Ta(CH3NCH2)(N(CH3)2) on the Si-termination of TaSi2(10-12)
functional: rev-vdW-DF2
Ta-C bond length within the adsorbate: 2.71 Å